First-principles data

Q: What does DFT-r2SCAN give for SrAu2SnSe3S (No. 1) (remark: doubtful: the cell and its end members may not have kept one structure)?
A: The energy relative to the composition-weighted average of SrAu2SnSe4 and SrAu2SnS4 in their I222 forms is -0.622 meV per atom.

Q: What does DFT-HSE06 give for SrAu2SnSeS3 (No. 1) (remark: doubtful: it includes the strain energy of another functional's geometry)?
A: The energy relative to the composition-weighted average of SrAu2SnSe4 and SrAu2SnS4 in their I222 forms is -0.304 meV per atom.